Computed values

the Boltzmann equation for a metal (r²SCAN, scaled by Ziman's formula, with PBEsol's spin-orbit correction) gives BaHg (Pm-3m) a Ziman resistivity ρ$_e$-ph at T = 77 K (r²SCAN plus SOC correction, if any) of 6.49 μΩ·cm.

In the lab, CaF2 (Fm-3m) shows a linear thermal expansion coefficient of 18.9 10⁻⁶/K (fluorite). DFT (r2SCAN) gives CaF2 (Fm-3m) an α$_V$/3 at 300 K (r2SCAN, full QHA) of 20.3 ppm/°C and a proportion of the positive part of the thermal expansion coefficient α at 300 K cancelled by phonons with Grüneisen parameter γ < 0, from the r2SCAN functional of 0.00 %.

DFT (r2SCAN) predicts that the (1 2 3) surface plane of Ga$_7$Au$_4$Y$_3$ (Immm) has a workfunction of 4.02 eV.

DFT (r2SCAN) gives Al$_2$Cu$_5$Pd (Pbam) a shear modulus of 50 GPa and a modulus of elasticity of 136 GPa.

DFT (r2SCAN) predicts that NaCl-type yttrium monoarsenide has a magnetic moment of 0.00 Bohr magnetons per atom.

HSE06 with spin-orbit coupling where it matters, at 300 K gives CdCa$_2$SrO$_4$ (Cmmm) a hole density-of-states effective mass (HSE06) of 3.70 m_e.

DFT (r2SCAN) gives the (1 1 2) surface plane of Sn$_2$HgLa (P4/mmm) a surface energy σ of 0.60 J/m2.

r²SCAN+rVV10 predicts that Sc$_4$SbTe$_3$ (P$\bar{3}$m1) has a magnetic moment of 0.00 Bohr magnetons per atom.

revTPSS predicts that Ga$_5$Zr$_3$ (Cmcm) has a mean atomic volume of 17.4 Å³ per atom.

r²SCAN+rVV10 predicts that the (1 0 6) surface plane of InCdAgSe$_3$ (I$\bar{4}$2d) has a surface energy σ of 0.51 J/m2.

r²SCAN, with independent particles gives Tl$_2$Pd$_3$K (P6/mmm) an extinction coefficient k of the film at 248 nm of 1.53 and a n$_{film}$(248 nm) of 1.35.

hybrid DFT (HSE06) gives PbLa2Te4 (I-42d) a mean atomic volume of 32.8 Å³ per atom.

DFT (r2SCAN) gives GaZnPa (P6$_3$/mmc) a ΔE$_f$ of -0.28 eV per atom.

r²SCAN+rVV10, with independent particles predicts that In$_2$Sc$_3$Te$_6$ (C2/m) has an extinction coefficient k of the film at 193 nm of 1.73 and a n$_{film}$(193 nm) of 1.13.

hybrid DFT (HSE06) gives NbNaKOF$_5$ (P4/nmm) a calculated minimum direct energy gap of 6.50 eV and a calculated energy gap including spin-orbit interaction of 6.49 eV.

DFT (r2SCAN) gives TaCu$_3$Se$_3$S (R3m) a mean atomic volume of 22.2 Å³ per atom.